Simulation summary

G0W0@ωB97X-D3(BJ)//ωB97X-D3(BJ) gives gaseous Fe(C4H6)(CO)2 (name: (butadiene)dicarbonyliron) (remark: not checked against measurements; a ground state's spin is unsure) a binding energy of the occupied level numbered 13 from the HOMO, degenerate sets counted once of 13.1 eV, a binding energy of the occupied level numbered 14 from the HOMO, degenerate sets counted once of 14.2 eV, a binding energy of the occupied level numbered 15 from the HOMO, degenerate sets counted once of 14.2 eV, a binding energy of the occupied level numbered 16 from the HOMO, degenerate sets counted once of 14.6 eV, a binding energy of the occupied level numbered 17 from the HOMO, degenerate sets counted once of 14.8 eV and a binding energy of the occupied level numbered 18 from the HOMO, degenerate sets counted once of 15.0 eV.

r2SCAN predicts that Cu diffusion along the coincidence interface of Ru(0001) with Ta-terminated WC-type TaN(0001) (matched at 16:13 surface cells, rotated by 13.9°, TaN strained by 2.2% and 2.2%) (remark: this method missed its lab check; an idealized interface; metastable, as the host can rebuild around the defect) has an activation energy for migration of the Cu–vacancy pair on Ru sites along [2-1-10] of 2.39 eV and an activation energy for migration of the Cu–vacancy pair on Ru sites along [01-10] of 2.39 eV.

HISS predicts that hydrogen in an interstitial position next to tungsten on the hafnium site in HfZrO4 (#7) (net spin 1 μB at charge 0 and 2 μB at charge -1, in a metastable form at charge -1) (remark: such values missed their lab check) has a Franck–Condon shift dFC in charge state 0, from the geometry of charge state -1 of 1.64 eV and a Franck–Condon shift dFC in charge state -1, from the geometry of charge state 0 of 1.74 eV.

rev-vdW-DF2 gives a 2-atom Sn cluster on Si(100)-(2×1), with one H on each dimer atom (lowest form found, unreacted with the surface) (remark: the same calculation in r2SCAN+rVV10 missed its lab check; the intact adatom is only metastable; rests on an intact structure that is metastable against reacting with the surface; the flat form isn't level) a −E_form per atom of the adsorbed cluster, relative to isolated adatoms (positive = stable) of 0.82 eV and an E_detach (one atom to an isolated adatom) of 1.64 eV.